Calculated properties

Formula; System; Functional; Remark; E_seg at the most stable site, relative to a bulk CuAl2 interstitial site (negative = bound) [eV]
interstitial B at the coincidence interface of Al-terminated θ-CuAl2(001) with Ti(0001); one impurity atom per 1.08 nm², near-coincidence match of 3:15 surface cells, in-plane rotation 15°, misfit accommodated by straining the titanium 0.1% and -3.6%; PBEsol; "not checked against measurements; an idealized interface, with no sites tried inside the Ti; the partner has distorted; may depend strongly on the coverage; the interface was relaxed in a higher electronic state"; -2.50